CrO5VZn (C2/c, no. 15) by r2SCAN+U -> net magnetization 0.00 μB/atom
Ba3Ni2Tc2O12 (P-4m2) by r2SCAN+U -> net magnetization 0.00 μB/atom
Cu2HgS4Si (I-42m, no. 121) by HSEsol -> net magnetization 0.00 μB/atom
Cs2O11P4 (P1, no. 1) by r2SCAN -> net magnetization 0.00 μB/atom
BaO6Si2Sr (P21, no. 4) by r2SCAN -> net magnetization 0.00 μB/atom
AuBr3Tl (C2/m, no. 12) by r2SCAN+rVV10 -> net magnetization 0.00 μB/atom
CsO3P (Pbcm, no. 57) by r2SCAN -> net magnetization 0.00 μB/atom
ordered Ta1.5Nb1.5Sn (R-3, no. 148) by PBE -> net magnetization 0.00 μB/atom
PbF2 (P-62c) by PBEsol -> net magnetization 0.00 μB/atom
GdMgAu2 (Fm-3m) by r2SCAN -> net magnetization 0.00 μB/atom
In2S4Zn (I-42d, no. 122) by PBE -> net magnetization 0.00 μB/atom
CrSiO2F2 (Cmcm) by r2SCAN+rVV10 -> net magnetization 0.00 μB/atom
C3Fe2SiV3 (P4/mmm, no. 123) by r2SCAN -> net magnetization 0.00 μB/atom
InSiTe3 (P-31m, no. 162) by r2SCAN+rVV10 -> net magnetization 0.00 μB/atom
CsLuTe2 (R-3m) by r2SCAN+rVV10 -> net magnetization 0.00 μB/atom
F4KNi (Pbam, no. 55) by r2SCAN+rVV10 (remark: the magnetic order is undecided) -> net magnetization 0.17 μB/atom